| formula | space group | system | experimental value | method | result |
|---|---|---|---|---|---|
| Zr4SiC3 | P6_3/mmc, no. 194 | - | - | r2SCAN | share of the equilibrium shape on {0001} 18 % |
| V7Ge(100) slab | Pm-3, no. 200 | - | - | r2SCAN | surface energy 2.65 J/m2 |
| ZnGa3 | Pm-3m, no. 221 | - | - | r2SCAN | formation energy 0.13 eV/atom |
| Ga2GeSe | I-42d | - | - | HSE06 | calculated least direct gap 1.28 eV; calculated band gap with spin-orbit coupling 1.18 eV |
| Hf2TiO6 | P42/mnm | - | - | DD-r2SCANH with spin-orbit coupling | excess of the least direct gap over the band gap by DD-r2SCANH 0.04 eV |
| Ca4GeN4 | P2_1/c, no. 14 | Fe_i | - | the study of a defect (r2SCAN, against HSE06's band edges) | defect's formation energy in mid-gap, under the growth that favours it 2.30 eV; interstitial's formation energy in mid-gap, from its element 1.85 eV |
| Ba3LaIn4(104) slab | P4/mmm, no. 123 | - | - | PBEsol | surface energy 0.59 J/m2 |
| NaNi3H6 | C2/m, no. 12 | - | - | r2SCAN | formation energy -0.12 eV/atom |
| Hf6FePb2 | P-62m, no. 189 | - | - | r2SCAN | bulk modulus 115 GPa |
| Mn6Co5Ge | Imm2 | (010) surface | - | r2SCAN | surface energy 1.99 J/m2 |
| zirconium trichloride (ZrCl3) | C2/m, no. 12 | - | - | r2SCAN+rVV10 | shear modulus 11 GPa; Young's modulus 28 GPa |
| alpha-PbSnF4 | P4/nmm | - | - | r2SCAN+rVV10 | bulk modulus 38 GPa |
| ScSb3Se6 | P21/m | - | - | r2SCAN+rVV10 | volume 26.7 Å³/atom |
| Ag2GaAlO4 | P2/m, no. 10 | - | - | r2SCAN | bulk modulus 167 GPa |
| Co3Si2 | P-3m1, no. 164 | - | - | r2SCAN | spin polarisation of the current, negative for the minority spin 0.00 %; lowest plasma frequency of any direction 4.18 eV; highest plasma frequency of any direction 5.02 eV; resistivity times mean free path 12.0 10⁻¹⁶ Ω m²; resistivity times mean free path, along the best axis 10.8 10⁻¹⁶ Ω m²; resistivity times mean free path, along the worst axis 15.3 10⁻¹⁶ Ω m² |
| C6H6ON2S2 | P2_1, no. 4 | - | - | r2SCAN+rVV10 | density 1.64 g/cm³; energy above competing phases 271 meV/atom; cohesive energy 4.70 eV/atom |
| In2Ga4O9 | P-3c1, no. 165 | - | - | PBEsol | bulk modulus 198 GPa |
| B2 MnNi | Pm-3m, no. 221 | double counting: fixed, kelvin: 600 | MnNi (L1_0, P4/mmm): band gap = 0 eV (a metal, no gap) | r2SCAN+DMFT at 600 K with a fixed double counting, paramagnetic | paramagnet's gap by DMFT 0.0 eV; paramagnet's largest lasting local moment along one axis by DMFT 3.56 μB; largest instantaneous local moment along one axis by DMFT 3.71 μB |
| Hg7Cd8RuSe8S8 | P1 | - | - | r2SCAN+rVV10 | bulk modulus 52 GPa |
| FeCo6 | I4/mmm, no. 139 | - | - | r2SCAN | bulk modulus 204 GPa |
| BaMgO2 | R-3m | - | - | a fit to the RPA's screening (on r2SCAN's bands) | inverse range of the screening 1.38 Å⁻¹ |
| Sc4SbS3 | R-3m | - | - | r2SCAN | shear modulus 57 GPa; Young's modulus 142 GPa |
| RbTa(PO4)2 | C2/m | - | - | r2SCAN | bulk modulus 33 GPa |
| MgMn2(PO4)2 | P2_1/c, no. 14 | - | - | r2SCAN+U | density 3.47 g/cm³; energy above competing phases 1 meV/atom |
| CuAl2-type dimanganese boride | - | - | formation enthalpy = -91.6 kJ/mol (tetragonal, 298 K) | r2SCAN | formation energy -0.27 eV/atom |
| Cd8Zn3PtTe12 | P1 | - | - | r2SCAN+rVV10 | formation energy -0.43 eV/atom |
| MgGeTeO6 | P-31c, no. 163 | - | - | r2SCAN | depth of the self-trapped electron's level 1.67 eV; electron self-trapping energy 0.22 eV; self-trapping energy of an electron on a metal or metalloid 0.22 eV |
| Zr3N2 | R-3c, no. 167 | dilute V solute | - | r2SCAN | heat of solution of V 1.20 eV; heat of solution of V at saturation 1.20 eV; change of volume by one atom of V -7.0 Å³ |
| Fe4Al3 | P1, no. 1 | - | - | r2SCAN | spin polarisation of the current, negative for the minority spin 0.00 %; lowest plasma frequency of any direction 1.15 eV; highest plasma frequency of any direction 1.62 eV; resistivity times mean free path 35.6 10⁻¹⁶ Ω m²; resistivity times mean free path, along the best axis 29.7 10⁻¹⁶ Ω m²; resistivity times mean free path, along the worst axis 51.3 10⁻¹⁶ Ω m² |
| MgCdO2 | R-3m, no. 166 | - | - | DD-r2SCANH with spin-orbit coupling | calculated band gap 3.97 eV |
| Ba2Ni3 | P-3m1, no. 164 | - | - | r2SCAN+rVV10 | barrier to sliding 0.07 meV/Å²; barrier to sliding, at the harder gap if there are two 0.07 meV/Å² |
| Ca10Si3O12(SO4)3F2 | P-6, no. 174 | - | Ca10Si3O12(SO4)3F2 (fluorellestadite, P63/m): density = 3.03 g/cm³ | r2SCAN | density 3.14 g/cm³; energy above competing phases 11 meV/atom; cohesive energy 5.69 eV/atom |